When a (110)-cut slab of Zr₃Te (roughly 10 Å in thickness, outermost Te sites occupied by S) is calculated with HSE06, the theoretical bandgap energy is 0.00 eV. We ran HISS on the (010) surface of GeS2 (space group Fdd2) (20.7 Å film) and found that its theoretical bandgap energy is 3.26 eV. In the lab, bulk GeS2 (amorphous) shows an optical gap of 3.2 eV (298 K, approximate).